Calculated properties

According to RPBE, Cl solute at the fcc Ir Σ3 (112)[1-10] STGB (boundary loaded with 1.38 solute atoms per nm²) (remark: the same calculation in r2SCAN missed its lab check) has a segregation energy from its most stable site in bulk Ir (negative if bound) (most stable site) of -1.57 eV.